Simulation summary

LaAg3Se3 (R-3)
functional: r2SCAN+rVV10
enthalpy of formation: -0.90 eV/atom